Calculated properties

Within DFT (LDA), Li2AgSn (F-43m) is found to have a lowest optical phonon at the zone centre (negative if imaginary) of 133.0 cm⁻¹. Within EAM (force field), Zr2PtNi (P4/mmm) (remark: doubtful: it relaxed to a cell whose proportions differ from the given one's by over 8%) is found to have a lowest optical phonon at the zone centre (negative if imaginary) of 100.2 cm⁻¹. Within MACE-MPA-0+D3(BJ) (machine-learned potential), Y2ZrO5 (C2/c) is found to have a lowest optical phonon at the zone centre (negative if imaginary) of 89.85 cm⁻¹. MoNbN2 (I41/amd) was studied in MACE-MPA-0 (machine-learned potential), where its lowest optical phonon at the zone centre (negative if imaginary) equals -212.3 cm⁻¹. MgCuAl4O8 (F-43m) was studied in SevenNet-l3i5 (machine-learned potential), where its lowest optical phonon at the zone centre (negative if imaginary) equals 146.8 cm⁻¹. Within MEAM (force field), delta-titanium nitride (under biaxial strain of +1% in the (001) plane) is found to have a lowest optical phonon at the zone centre (negative if imaginary) of 446.5 cm⁻¹. Within BLYP+D3(BJ), ferroelectric sodium nitrite (uniaxial [001] strain of +1.6%, laterally clamped) is found to have a lowest optical phonon at the zone centre (negative if imaginary) of 150.1 cm⁻¹. Mo3WS8 (Imm2) was studied in GFN1-xTB (tight binding) (remark: doubtful: it relaxed to a cell whose proportions differ from the given one's by over 8%), where its lowest optical phonon at the zone centre (negative if imaginary) equals 21.60 cm⁻¹. lead zirconate (P4mm) (under biaxial strain of +2% in the (001) plane) was studied in DFT-PBEsol, where its lowest optical phonon at the zone centre (negative if imaginary) equals -74.94 cm⁻¹. Within MACE-MPA-0 (machine-learned potential), CaCd2As2 (P-3m1) (under biaxial strain of +1.5% in the (0001) plane) is found to have a lowest optical phonon at the zone centre (negative if imaginary) of 59.58 cm⁻¹. NaGdO2 (I41/amd) (under biaxial strain of +3% in the (001) plane) was studied in PET-OMat-S (machine-learned potential), where its lowest optical phonon at the zone centre (negative if imaginary) equals 99.92 cm⁻¹. Within SevenNet-l3i5+D3(BJ) (machine-learned potential), In2AlN3 (Imm2) (-1.2% uniaxial strain along [001]) is found to have a lowest optical phonon at the zone centre (negative if imaginary) of 108.1 cm⁻¹.